{"formula": "rhombohedral Co3IrZr2", "sg": "R-3m", "xc": "GGA-PBEsol", "V/N [Å^3/atom]": 14}
{"formula": "monoclinic Cd2SrBr6", "sg": "C2/m", "xc": "r2SCAN meta-GGA", "V/N [Å^3/atom]": 34}
{"formula": "orthorhombic Pd2Mo", "sg": "Cmcm", "xc": "EAM (force field)", "V/N [Å^3/atom]": 16}
{"formula": "rhombohedral Au4Li3NaBr8", "sg": "R-3m", "xc": "HSE06 hybrid DFT", "V/N [Å^3/atom]": 29}